DFT results

Zr-site V in amorphous Zr41Si11N48, mean over sites by RPBE on r2SCAN geometries (remark: not checked against measurements; a learned potential made the glass) -> substitutional formation energy referenced to bulk V and bulk Zr 1.64 eV